DFT results

## TaRhAl2 in P4/mmm, on the lattice of TaRhCo2
PBEsol results
room-temperature resistivity: 8.9 μΩ-cm

## hexagonal La2O2S in P-3m1
PBEsol results
θD from elastic constants: 372.7 K

## hexagonal diamond Si in P63/mmc, +3% biaxial strain in the (10-10) plane, other dimensions held
B3LYP results
computed bandgap: 1.49 eV
observed: unstrained Si (4H, P63/mmc): optical gap = 1.2 eV (single crystal)

## K2S in Fm-3m
PBEsol results
VRH shear modulus G: 10.02 GPa
Young's modulus (Voigt–Reuss–Hill average): 25.77 GPa
elastic tensor component C11: 36.00 GPa
elastic tensor component C12: 12.02 GPa
elastic tensor component C44: 8.89 GPa

## InP, +1.5% biaxial strain in the (001) plane
vdW-DF-C09 results
CBM effective mass: 0.03 m₀
observed: unstrained InP (F-43m): electron mass = 0.079 m_e (band edge)

## rock-salt BaTe in Fm-3m, +2% biaxial strain in the (110) plane, other dimensions held
LDA results
computed bandgap: 1.39 eV

## WP in I41md
BLYP results
remark: without LO-TO splitting
ω_max(Γ): 423 cm⁻¹

## AlAs, -1% uniaxial strain along [111]
PBEsol results
computed bandgap: 1.26 eV
observed: unstrained AlAs (F-43m): band gap = 2.16 eV (approximate)

## ScAu2 in I4/mmm
PET-OMAD-S (machine-learned potential) results
volume: 17.8 Å³/atom

## Mo3Ge in Pm-3n, on the lattice of V3Ge
PBEsol results
remark: doubtful
density of states N(E) averaged over approximately EF ± 0.2 eV: 0.356 states/eV per atom

## B2 PdCu in Pm-3m, -2.4% biaxial strain in the (001) plane
MEAM (force field) results
remark: without LO-TO splitting
ω_max(Γ): 184 cm⁻¹

## Ta2WCN2 in P-6m2
PET-MAD-S 1.6 (machine-learned potential) results
bulk elastic modulus: 277 GPa